First-principles data

When MgTe(11-20) deposited on La₂O₂Te(102), coincidence cell 2 is calculated with r2SCAN+rVV10, the ideal work of separation (W_sep) is 0.567 J/m², the shortest distance across the interface is 1.94 angstrom and the interface dipole potential is 1.75 eV.
When Au(111) deposited on Li₂Te(111) is calculated with r2SCAN+rVV10 (remark: this method failed a lab check: work of separation), the ideal work of separation (W_sep) is 0.798 J/m².
We ran r2SCAN+rVV10 on Al(111) deposited on WSe₂(0001) (remark: this method failed a lab check: work of separation) and found that its ideal work of separation (W_sep) is 0.405 J/m².
When NaCl(110) deposited on Zn₃P₂(100), coincidence cell 3 is calculated with r2SCAN+rVV10, the ideal work of separation (W_sep) is 0.715 J/m², the shortest distance across the interface is 2.44 angstrom and the interface dipole potential is -1.62 eV.
When MoP(10-10) deposited on CdO(100) is calculated with r2SCAN+rVV10 (remark: this method failed a lab check: work of separation), the ideal work of separation (W_sep) is 1.61 J/m².
When cubic ZnS(110) deposited on rhombohedral Ga₂O₃(01-12) is calculated with r2SCAN+rVV10, the ideal work of separation (W_sep) is 0.544 J/m², the shortest distance across the interface is 2.00 angstrom and the interface dipole potential is 0.606 eV.
We ran r2SCAN+rVV10 on In(101) deposited on cubic CuI(111)A, coincidence cell 2 (remark: this method failed a lab check: work of separation) and found that its ideal work of separation (W_sep) is 0.587 J/m².
When Pt₂B(0001) deposited on Si(111) is calculated with r2SCAN+rVV10 (remark: this method failed a lab check: work of separation), the ideal work of separation (W_sep) is 3.59 J/m².
We ran r2SCAN+rVV10 on Ga(001) deposited on hexagonal BN(0001) (remark: this method failed a lab check: work of separation) and found that its ideal work of separation (W_sep) is 0.364 J/m².
When NbRh₃(111) deposited on Ru(0001) is calculated with r2SCAN+rVV10, the ideal work of separation (W_sep) is 5.77 J/m², the shortest distance across the interface is 2.66 angstrom and the Φ(NbRh₃) − Φ(Ru) is -0.00979 eV.
We ran r2SCAN+rVV10 on Pm-3m CoAl(100) on P42/mnm MgF2(110) (remark: this method failed a lab check: work of separation) and found that its ideal work of separation (W_sep) is 1.07 J/m².
When cubic GaN(100) deposited on TiO₂(100) (P4₂/mnm) is calculated with r2SCAN+rVV10, the ideal work of separation (W_sep) is 3.26 J/m², the shortest distance across the interface is 1.80 angstrom and the interface dipole potential is 1.08 eV.
When Pd(111) deposited on RuAl(111) is calculated with r2SCAN+rVV10, the ideal work of separation (W_sep) is 4.51 J/m², the shortest distance across the interface is 2.32 angstrom and the Φ(Pd) − Φ(RuAl) is 0.673 eV.
When CdF₂(110) deposited on Ga₂AsP(001) [zincblende (100)], coincidence cell 4 is calculated with r2SCAN+rVV10, the ideal work of separation (W_sep) is 1.38 J/m², the shortest distance across the interface is 1.89 angstrom and the interface dipole potential is -0.581 eV.
When NbIr(101) deposited on CaO(100) is calculated with r2SCAN+rVV10 (remark: this method failed a lab check: work of separation), the ideal work of separation (W_sep) is 1.22 J/m².
When Sr₂NI(10-14) deposited on MoSe₂(0001) is calculated with r2SCAN+rVV10, the ideal work of separation (W_sep) is 0.394 J/m², the shortest distance across the interface is 3.30 angstrom and the interface dipole potential is -0.696 eV.
We ran r2SCAN+rVV10 on CaMg₂N₂(0001) deposited on MgAl₂C₂(0001) and found that its ideal work of separation (W_sep) is 2.13 J/m², its shortest distance across the interface is 2.28 angstrom and its interface dipole potential is -1.99 eV.
We ran r2SCAN+rVV10 on KTaO₃(110) deposited on SrTiO₃(110), coincidence cell 2 and found that its ideal work of separation (W_sep) is 3.08 J/m², its shortest distance across the interface is 1.97 angstrom and its interface dipole potential is -0.0422 eV.
We ran r2SCAN+rVV10 on Ca₄P₂O(001) deposited on SnO₂(100) and found that its ideal work of separation (W_sep) is 0.991 J/m², its shortest distance across the interface is 2.28 angstrom and its interface dipole potential is -2.06 eV.
We ran r2SCAN+rVV10 on Fm-3m Ag(111) on Aea2 Si2CN4(100) (remark: this method failed a lab check: work of separation) and found that its ideal work of separation (W_sep) is 0.896 J/m².
When P63/mmc ZrNi3(10-10) on C2/c MgGeO3(110) is calculated with r2SCAN+rVV10 (remark: this method failed a lab check: work of separation), the ideal work of separation (W_sep) is 1.61 J/m².
When Cu₂CdSnTe₄(101) deposited on orthorhombic CsPbBr₃(010) is calculated with r2SCAN+rVV10, the ideal work of separation (W_sep) is 0.367 J/m², the shortest distance across the interface is 2.43 angstrom and the interface dipole potential is 0.281 eV.
We ran r2SCAN+rVV10 on MgB₄(101) deposited on SiC(110) (F-43m) and found that its ideal work of separation (W_sep) is 2.68 J/m², its shortest distance across the interface is 1.63 angstrom and its interface dipole potential is -1.91 eV.
We ran r2SCAN+rVV10 on MgI₂(0001) deposited on CaMg₂As₂(0001), coincidence cell 2 and found that its ideal work of separation (W_sep) is 0.206 J/m², its shortest distance across the interface is 3.33 angstrom and its interface dipole potential is -0.446 eV.
We ran r2SCAN+rVV10 on Bi(01-12) deposited on As₂O₅(110) (remark: this method failed a lab check: work of separation) and found that its ideal work of separation (W_sep) is 0.941 J/m².
We ran r2SCAN+rVV10 on YAlO₃(001) deposited on GdGaO₃(100) and found that its ideal work of separation (W_sep) is 3.61 J/m², its shortest distance across the interface is 1.89 angstrom and its interface dipole potential is 0.279 eV.
When Ta(100) deposited on HfN(100) is calculated with r2SCAN+rVV10, the ideal work of separation (W_sep) is 5.00 J/m², the shortest distance across the interface is 2.21 angstrom and the Φ(Ta) − Φ(HfN) is 2.08 eV.
When CaS(100) deposited on Zn₃P₂(001) is calculated with r2SCAN+rVV10, the ideal work of separation (W_sep) is 0.695 J/m², the shortest distance across the interface is 2.38 angstrom and the interface dipole potential is -0.711 eV.
We ran r2SCAN+rVV10 on BaPd(010) deposited on Ni₃Sn₄(001), coincidence cell 3 and found that its ideal work of separation (W_sep) is 1.22 J/m², its shortest distance across the interface is 2.66 angstrom and its Φ(BaPd) − Φ(Ni₃Sn₄) is -2.26 eV.
When HfN(100) deposited on Ni₃Si(110), coincidence cell 3 is calculated with r2SCAN+rVV10, the ideal work of separation (W_sep) is 3.59 J/m², the shortest distance across the interface is 1.87 angstrom and the Φ(HfN) − Φ(Ni₃Si) is -2.24 eV.
When Ni(100) deposited on HgF₂(100) is calculated with r2SCAN+rVV10 (remark: this method failed a lab check: work of separation), the ideal work of separation (W_sep) is 2.97 J/m².
We ran r2SCAN+rVV10 on Na(110) deposited on monoclinic HfO₂(111) (remark: this method failed a lab check: work of separation) and found that its ideal work of separation (W_sep) is 0.632 J/m².